Calculated properties

Within RPBE, In3Ir(110) in I-4, #82 is found to have a ΔE_H (RPBE) of -0.39 eV, a ΔE_S (RPBE) of -0.55 eV and a DFT-RPBE ΔΔE_ads(H − S) of 0.15 eV.
As4Ca3CoO14 in C2, #5 was studied in r²SCAN+U, where its shear modulus G equals 37 GPa and its modulus of elasticity equals 98 GPa.
Cs8TaMo3O16 in P-1 was studied in r²SCAN+U (remark: the magnetic order is undecided), where its net spin moment equals 0.04 μ_B/atom.
BeTe2Zn(120) in Pmc2_1, #26 was studied in r2SCAN meta-GGA, where its surface formation energy equals 0.32 J/m^2.
La6O12W in R-3, #148 was studied in r2SCAN meta-GGA, where its bulk elastic modulus equals 132 GPa.
KLa4O4Te3Tl in Cmmm, #65 was studied in r2SCAN meta-GGA, where its average sound velocity vm equals 1.80 km/s, its longitudinal sound velocity along the fastest direction equals 4.28 km/s, its slowest speed of sound in any crystal direction equals 0.93 km/s, its Zac (polycrystalline) equals 20.7 MRayl and its minimum lattice thermal conductivity at 300 K (Cahill model) equals 0.43 W m⁻¹ K⁻¹.
Within r2SCAN meta-GGA, AlCo3Fe2 in P-3m1, #164 is found to have a crystallographic density Dx of 7.66 g/cm3, an atomization energy per atom of 4.86 eV atom⁻¹ and a DOS at the Fermi level of 0.151 per eV per atom.
Within r2SCAN meta-GGA, Cu4F2K2Ni in P4/nmm, #129 is found to have a ΔHf of -1.11 eV atom⁻¹.
Ba3FeN3 in P6_3/m, #176 was studied in r2SCAN meta-GGA, where its crystallographic density Dx equals 5.36 g/cm3 and its formation energy ΔEcp relative to the most competing phases equals -56 meV atom⁻¹.
MoS4Te2Ti2 in R-3m, #166 was studied in r²SCAN+rVV10, where its crystallographic density Dx equals 4.95 g/cm3, its formation energy ΔEcp relative to the most competing phases equals 39 meV atom⁻¹, its atomization energy per atom equals 4.79 eV atom⁻¹ and its DOS at the Fermi level equals 0.14 per eV per atom.
AlBiO3 in R-3, #148 was studied in a calculation of effective masses (r²SCAN on HSE06's structure, without spin-orbit coupling), where its electron density-of-states effective mass equals 3.03 mₑ, its hole DOS mass equals 1.09 mₑ, its average hole effective mass equals 1.18 mₑ, its minimum energy separation to the next conduction band for states near the CBM equals 0.68 eV, its minimum directional electron effective mass equals 0.96 mₑ and its m*e along the heaviest axis equals 1.01 mₑ.
H8N4Th5 in C2/m, #12 was studied in r2SCAN meta-GGA, where its crystallographic density Dx equals 8.95 g/cm3 and its atomization energy per atom equals 5.14 eV atom⁻¹.
InAlAs2 in Pna21 was studied in r²SCAN+rVV10, where its ΔHf equals -0.48 eV atom⁻¹.
Within r²SCAN+U+rVV10, O5SeTi in P4/n, #85 is found to have a shear modulus G of 55 GPa and a modulus of elasticity of 131 GPa.
Within r2SCAN meta-GGA, Co2NZn2 in P4/mmm, #123 is found to have a maximum local magnetic moment of 0.97 Bohr magnetons, a magnetic polarization J of 0.00 T, a magnitude of the spin polarization at the Fermi level of 0.00 % and an E(lowest non-FM order) − E(FM) of -25 meV per magnetic atom.
Bi2I3Y in P31m, #157 was studied in r²SCAN+rVV10, where its crystallographic density Dx equals 4.89 g/cm3, its formation energy ΔEcp relative to the most competing phases equals 155 meV atom⁻¹ and its atomization energy per atom equals 3.23 eV atom⁻¹.
NbFeGe in F-43m was studied in a learned potential, on a structure that the potential relaxed and DFT didn't, where its equilibrium volume V0 from ML force field relaxation only (no DFT relaxation) equals 15.71 Å³/atom, its E_f (MLIP energy and geometry, not DFT-relaxed) equals -0.162 eV atom⁻¹ and its MLIP energy above competing phases (MLIP-relaxed structure, no DFT relaxation) equals 198 meV atom⁻¹.
Within HSE06 hybrid DFT, Li6ZnGe3Te2S8 in C2 is found to have a computed electronic band gap of 2.98 eV.
Within r2SCAN meta-GGA, the (010) surface of BeGeSi2As2 in Cmc21 is found to have an ionization potential of 4.89 eV.
Within r2SCAN meta-GGA, Hf2NZn2 in P-3m1, #164 is found to have a crystallographic density Dx of 10.76 g/cm3, a formation energy ΔEcp relative to the most competing phases of 107 meV atom⁻¹, an atomization energy per atom of 4.93 eV atom⁻¹ and a DOS at the Fermi level of 0.23 per eV per atom.
CsLi2Sb in Cmcm, #63 was studied in r²SCAN+rVV10, where its net spin moment equals 0.00 μ_B/atom.
Within r2SCAN meta-GGA, AsBC39Si39 in P1, #1 is found to have a modulus of elasticity of 459 GPa.
Within r²SCAN+rVV10, Ac3IrMg in Imm2, #44 is found to have an elongation of the Wulff shape of 1.02, an ECS flatness of 1, an area fraction of the dominant facet family in the Wulff shape of 20 %, a mean specific surface energy of the Wulff polyhedron of 0.86 J/m^2, an energy of formation for a particle 5 nanometres in size of -0.169 eV atom⁻¹ and a Wulff crystal sphericity of 0.97.
As4C6Nb8Ti in P2/m, #10 was studied in r2SCAN meta-GGA, where its crystallographic density Dx equals 7.27 g/cm3, its atomization energy per atom equals 6.59 eV atom⁻¹ and its DOS at the Fermi level equals 0.417 per eV per atom.
Within r2SCAN meta-GGA, magnesium tantalate (MgTa2O6) in Pbcn, #60 is found to have a crystallographic density Dx of 7.86 g/cm3, a formation energy ΔEcp relative to the most competing phases of -46 meV atom⁻¹ and an atomization energy per atom of 6.96 eV atom⁻¹.
Within r²SCAN+U, CaHfMnO4 in Pmc2_1, #26 is found to have a ΔHf of -3.16 eV atom⁻¹.
Ti2BP in P63/mmc was studied in r2SCAN meta-GGA, where its crystallographic density Dx equals 4.24 g/cm3, its formation energy ΔEcp relative to the most competing phases equals 289 meV atom⁻¹, its atomization energy per atom equals 5.66 eV atom⁻¹ and its DOS at the Fermi level equals 0.30 per eV per atom.
Within HSE06 hybrid DFT, Ca3SSeTe in P3m1, #156 is found to have a computed Eg (direct) of 3.08 eV and a computed Eg^SOC of 1.89 eV.
Ge3MgSe6 in R3, #146 was studied in DD-r²SCANH with spin-orbit coupling, where its excess of the smallest direct bandgap over the fundamental bandgap at the DD-r2SCANH level equals 0.35 eV.
Within optB86b-vdW, F6Nb3Se6Si2 in P321, #150 is found to have a net spin moment of 0.00 μ_B/atom.
The (010) surface of Ba2V2Te2O11 in P21/m was studied in r2SCAN meta-GGA (remark: perhaps lowered by a distortion), where its surface formation energy equals 0.48 J/m^2.
Ac2AlO6Sc in R-3, #148 was studied in r2SCAN meta-GGA, where its net spin moment equals 0.00 μ_B/atom.